DFT results

SrCdSbF (P4/nmm) by PBE+D3(BJ) -> reciprocal of the direction-averaged inverse hole effective mass 0.299 m0
(0 0 1)-oriented orthorhombic Ta2B surface (Pbcn), 5.6-Å-thick slab by DFT (PBEsol) -> calculated energy band gap 0.0 eV [measured: bulk Ta2B (C16 (Al2Cu type), I4/mcm): band gap = 0 eV (a metal, no gap)]
triclinic Zn6As2PBr3 (P1) by HSEsol (remark: doubtful: it includes the strain energy of another functional's geometry) -> mixing enthalpy with respect to P2 Zn2AsBr and P2 Zn2PBr -2.391 meV per atom
(11-20)-oriented rhombohedral ordered In0.4Al0.6Sb surface (R3m), 4.5-Å-thick slab by DFT (PBE) -> ionization potential 5.0 eV
monoclinic AsPTe3 (C2/m) by r²SCAN+D3(BJ) -> conduction-band effective mass 0.13 m0
(0 1 0)-oriented orthorhombic PtPd2Ni3Si3 surface (Amm2), 5.3-Å-thick slab by DFT (PBEsol) -> workfunction 4.6 eV
(0001)-oriented trigonal Ni2In3 surface (P-3m1), 5.4-Å-thick slab by DFT (PBEsol) -> density of states within about 0.2 eV of the Fermi energy 0.699 states/eV per atom
rhombohedral Zr3Si3N8 (R3), neutral missing N atom (next to 1 Si), 28-atom supercell by PBE0@PBE -> calculated largest energy gap near the Fermi level 1.800 eV, calculated energy separation between the highest filled and lowest empty states 1.672 eV, net spin magnetization integrated over the cell 1 μB, highest spin moment of any atom 0.196 μB
monoclinic ordered Bi2S0.5Se2.5 (C2/m), 2D sheet, 1-layer-thick film by HSE06@PBE -> calculated energy band gap 1.4 eV
(1 0 0)-oriented tetragonal ordered Ge0.5Si0.5O2 surface (P-421m), 4.4-Å-thick slab by HSE06@PBE -> electron affinity 3.6 eV
ordered Bi2Te1.5S1.5, 2D sheet by DFT (PBEsol) -> calculated energy band gap 0.5 eV
Ti3NbCN3 (R3m) by DFT (PBEsol) -> density of states within about 0.2 eV of the Fermi energy 0.376 states/eV per atom
(1 0 0)-oriented tetragonal ordered Hf0.5Zr0.5C surface (P4/nmm), 4.9-Å-thick slab by DFT (PBE) -> workfunction 3.6 eV
(0 1 0)-oriented monoclinic Ga2Al3P4As surface (Cm), 3.9-Å-thick slab by HSE06@PBE -> electron affinity 3.5 eV
monoclinic YCI (C2/m), 2D sheet, 1-layer-thick film by PBE+D3(BJ) -> workfunction 4.4 eV
rhombohedral ordered Sn0.2Si0.8C (R3m) by PBE0+D3(BJ) -> calculated largest energy gap near the Fermi level 2.557 eV, calculated energy separation between the highest filled and lowest empty states 2.557 eV
(1 1 0)-oriented AlSb surface, 8.7-Å-thick slab by PBE+D3 -> electron affinity 4.0 eV [measured: electron affinity = 3.6 eV (single crystal, (110) face, 300 K)]
hexagonal GaNbC2 (P63mc), neutral Ga-on-Nb antisite defect, 32-atom supercell by DFT (PBEsol) -> average outward displacement of the defect's nearest neighbors 0.030 Å, largest displacement magnitude among host-lattice atoms 0.187 Å
(11-20)-oriented trigonal GaAlPSb surface (P3m1), 8.2-Å-thick slab by DFT (PBE) -> ionization potential 5.1 eV
trigonal ordered Ge0.25Si0.75 (P3m1) by DFT (PBEsol) -> lattice parameter a 3.863 Å, length of lattice vector c 6.380 Å, crystal density 3.159 g/cm³, average nearest-neighbor distance ⟨dNN⟩ 2.367 Å, shortest distance between non-H atoms 2.361 Å
trigonal ordered In0.5Ga0.5As (P3m1), Al atom occupying a Ga lattice site, doped at 1 in 9, biaxially strained by -1.5% in the (0001) plane by WC (remark: doubtful: it includes the strain energy of another functional's geometry) -> substitution energy -0.3 eV
HfZr2Sn3Se12, 2D sheet by SevenNet-0 (machine-learned potential) -> formation energy -0.9 eV per atom
hcp Al (P63/mmc), (10-10) surface, 12.3 Å film by DFT (PBEsol) -> average nearest-neighbor distance ⟨dNN⟩ 2.795 Å, z_max − z_min of the slab's atomic positions 10.36 Å, separation of the closest pair of atoms 2.783 Å
orthorhombic CaMgHfGe2 (Cmmm) by DFT (PBEsol) -> formation energy -0.5 eV per atom